DFT results

Within OFR2, Cd2Zn5Se7 (space group #160) (remark: doubtful: it includes the strain energy of another functional's geometry) is found to have an enthalpy of formation of -0.7 eV/atom.
Within r2SCAN+SOC, Mg5Ag6In (space group #71) is found to have an enthalpy of formation of -0.2 eV/atom.